According to r2SCAN+rVV10, BaLiP in P6$_3$/mmc has a volume per atom of 25.4 Å3/atom.

According to r2SCAN, Y3ScTi4O14 in C2/c has a volume per atom of 11.4 Å3/atom.